Task: estimate the PBEsol result for the (001) surface of MnFe2Ni3 (space group P2/m) (12.2 Å film).
Answer: work function Φ 5.0 eV

Task: estimate the PBE result for an O-for-N substitution (site 1 of 5) in YSc₂In₂N₅ (space group Imm2, orthorhombic) (1 of 15 replaced) (remark: doubtful: it includes the strain energy of another functional's geometry).
Answer: substitutional energy -2.2 eV

Q: What does LDA give for Ge₂SiC (space group R3m, rhombohedral)?
A: The mean atomic volume is 16 Å3/atom.

Q: What does PBE give for the (001) surface of Au (space group Im-3m) (14.9 Å film)?
A: The D(E) averaged from about 0.2 eV below to about 0.2 eV above EF is 0.292 states/eV per atom.

Q: What does PBE+D3 give for the (1 1 0) face of AgCuZn₂ (space group P4/mmm, tetragonal) (film 6.4 angstroms in thickness) (remark: doubtful)?
A: The D(E) averaged from about 0.2 eV below to about 0.2 eV above EF is 0.384 states/eV per atom.

Q: What does PET-OMat-S+D3(BJ) (machine-learned potential) give for a neutral vacant Ga site in In₃GaSe₃S (space group P3m1, trigonal) (32-atom simulation cell, with respect to the elemental phases)?
A: The ΔEf is 2.1 eV.

Task: estimate the r²SCAN result for a neutral Pb vacancy (next to 6 Te) in Pb3MgSe2Te2 (space group R-3m) (32-atom cell, from the pure elements) (remark: doubtful: it includes the strain energy of another functional's geometry).
Answer: ΔEf 1.7 eV

Task: estimate the PBE result for the (110) surface of Ni2GeSi (space group Pmm2) (4.6 Å film).
Answer: work function Φ 4.7 eV